Calculated properties

When the C vacancy at the Si core of the Frank partial of vacancy type in SiC in P63mc (4H polytype, Burgers vector 1/4[0001], line along ⟨11-20⟩, fault plane (0001), lowest core structure found, one defect per 12.3 Å of line) is calculated with r2SCAN (remark: this method missed its lab check in Si; may include the metastable core's own relaxation), the binding energy to the dislocation (positive = attractive) at a Fermi level 0.57 eV above the VBM is 1.89 eV and the binding energy to the dislocation (positive = attractive) at a Fermi level 1.74 eV above the VBM is 2.99 eV.

When substitutional Cd on the Si site at the 30° Shockley partial dislocation in elemental silicon (Si) in Fd-3m (Burgers vector 1/6⟨112⟩, line along ⟨110⟩, glide plane (111), core structure: glide set, with its core atoms paired along the line, one defect per 15.4 Å of line) is calculated with r2SCAN (remark: this method missed its lab check), the binding energy to the dislocation (positive = attractive) at a Fermi level 0.14 eV above the VBM is 1.24 eV and the binding energy to the dislocation (positive = attractive) at a Fermi level 0.73 eV above the VBM is 0.85 eV.